Computed values

According to PBEsol, neutral V_Ti (7-fold site) in Ti-Ni-Sn compound Ti2Ni2Sn (space group P42/mnm, no. 136) (vs. pure elements, 40 atoms/cell) has a defect formation energy of 3.2 eV. At the PBEsol level, Sr2Ag4TeS3 (space group Amm2) (remark: doubtful: it relaxed to a cell whose proportions differ from the given one's by over 8%) shows a mean atomic volume of 22 Å³/atom. According to PBEsol, WVO4 (space group Pmn21) (remark: doubtful) has an incompressibility of 242 GPa. At the LAK level, neutral Rb_i in RbNaTeBr6 (space group P312, no. 149) (vs. pure elements, 27 atoms/cell) (remark: doubtful: it includes the strain energy of another functional's geometry) shows a defect formation energy of -2.2 eV. At the PBEsol level, the Rh-Co compound RhCo (space group C2/m, no. 12) shows a shortest interatomic contact of 2.493 Å. At the SevenNet-0 (machine-learned potential) level, the Ti-Mo-Ga compound Ti2MoGa2 (space group P4/mbm, no. 127) shows a lowest optical phonon frequency at Γ (imaginary shown as negative) of 66.19 cm^-1. At the TM level, neutral V_C (site 5 of 6) in WMoSi4C6 (space group P3m1, no. 156) (vs. pure elements, 48 atoms/cell) (remark: doubtful: it includes the strain energy of another functional's geometry) shows a defect formation energy of 1.6 eV. According to r2SCAN, BaSrZrTaO6 (space group F-43m) has a computed bandgap of 0.0 eV. According to LAK, a (100)-oriented surface of Ge2Si5 (space group C2/m, no. 12) (15.7 Å thick hydrogen-passivated film) (remark: doubtful: it includes the strain energy of another functional's geometry) has a surface energy γ relative to the bulk crystal and gas-phase H2 of 0.299 J/m2. At the PET-OMat-S (machine-learned potential) level, Ti2MnRh2AuAlGa (space group I212121, no. 24) shows an isotropic aggregate VS of 2.617 km/s and an elastic Debye temperature θD of 358.9 K. According to r2SCAN, SrGeV2O8 (space group P-3, no. 147) has an a-axis length of 5.256 Å and a unit cell dimension c of 6.795 Å. At the PBEsol level, a (100) surface slab of W-Ag-Cu compound WAgCu (t ≈ 11 Å, outermost Ag atoms replaced with Ru) shows an average nearest-neighbour interatomic distance of 2.542 Å, a thickness d from the bottommost to the topmost atom of 10.19 Å and a nearest-neighbour distance from a substitution site to the rest of the slab of 2.491 Å. At the r2SCAN level, Nb_Fe in awaruite (Ni3Fe) (1 out of 8) shows a substitutional energy of 0.0 eV. According to r2SCAN, In_Al (site 2 of 3) in Ru-Co-Ni-Al compound RuCo2Ni3Al6 (space group P2/m, no. 10) (dopant: In, 8.33%) has a near-Fermi-level density of states (DOS, window half-width ≈ 0.4 eV) of 0.354 states/eV per atom, a spin polarization ratio near the Fermi energy of 16.53 % and a highest spin moment of any atom of 0.682 μB. At the r2SCAN level, neutral V_Sn (site 7 of 7) in Sn7Ge4Si (space group P3m1, no. 156) (calculated in a cell of 36 atoms) shows a mean outward NN displacement Δr around the defect of -0.399 Å and a maximum displacement of a host atom from its unrelaxed position of 0.472 Å. According to LDA, CaCo2SiGe (space group I4mm, no. 107) has a near-Fermi-level density of states (DOS, window half-width ≈ 0.4 eV) of 0.550 states/eV per atom.